Calculated properties

crystal  symmetry  functional  (S²σ)_max along the best-performing axis (n-type, T = 600 K, AMSET) [μW/(cm K²)]  electron conductivity σ$_{n}$ at 600 K (10¹⁹ electrons/cm³, AMSET) [S/cm]  μ$_{e}$ (n = 10¹⁹ cm⁻³, 600 K, AMSET) [cm²/Vs]
AgInAl4Te8  C2  AMSET without the carriers' screening of phonons (r2SCAN's bands fitted to HSE06's, with spin-orbit coupling)  11.5  102  64